formula  space group  method  result
AlGeP  P3m1  DFT-PBEsol  second-order elastic constant C13 38.84 GPa; second-order elastic constant C33 161.1 GPa; second-order elastic constant C44 40.69 GPa; Poisson's ratio (Hill) 0.254; Vickers hardness predicted by an empirical model 7.095 GPa; longitudinal sound speed in the polycrystalline material 6.473 km/s
TiW  P4/nmm  DFT-r2SCAN  second-order elastic constant C13 131.8 GPa; second-order elastic constant C33 236.8 GPa; second-order elastic constant C44 61.39 GPa; Poisson's ratio (Hill) 0.333; longitudinal sound speed in the polycrystalline material 4.840 km/s; polycrystalline shear wave velocity 2.421 km/s
Be3CdZn3Se7  R3m  DFT-PBEsol  second-order elastic constant C13 40.12 GPa; second-order elastic constant C33 140.2 GPa; second-order elastic constant C44 27.09 GPa; Poisson's ratio (Hill) 0.297; longitudinal sound speed in the polycrystalline material 4.620 km/s; polycrystalline shear wave velocity 2.483 km/s
Hf2MoPd  P4/mmm  DFT-HSE06  second-order elastic constant C13 97.52 GPa; second-order elastic constant C33 253.8 GPa; second-order elastic constant C44 42.46 GPa; Poisson's ratio (Hill) 0.343; longitudinal sound speed in the polycrystalline material 4.262 km/s; polycrystalline shear wave velocity 2.084 km/s
V2MoIr  P4/mmm  DFT-PBEsol  second-order elastic constant C13 231.0 GPa; second-order elastic constant C33 313.6 GPa; second-order elastic constant C44 113.9 GPa; Poisson's ratio (Hill) 0.335; longitudinal sound speed in the polycrystalline material 5.853 km/s; polycrystalline shear wave velocity 2.917 km/s
SrLa2TiO6  R-3  DFT-PBEsol  second-order elastic constant C13 41.16 GPa; second-order elastic constant C33 169.5 GPa; second-order elastic constant C44 35.24 GPa; Poisson's ratio (Hill) 0.301; longitudinal sound speed in the polycrystalline material 5.358 km/s; polycrystalline shear wave velocity 2.858 km/s
Bi2S2Se  R-3m  rev-vdW-DF2  second-order elastic constant C13 24.85 GPa; second-order elastic constant C33 45.14 GPa; second-order elastic constant C44 27.89 GPa; Poisson's ratio (Hill) 0.247
Sr4PbTe5  I4/mmm  DFT-PBEsol  second-order elastic constant C13 9.94 GPa; second-order elastic constant C33 90.97 GPa; second-order elastic constant C44 13.20 GPa; Poisson's ratio (Hill) 0.256; longitudinal sound speed in the polycrystalline material 3.445 km/s; polycrystalline shear wave velocity 1.973 km/s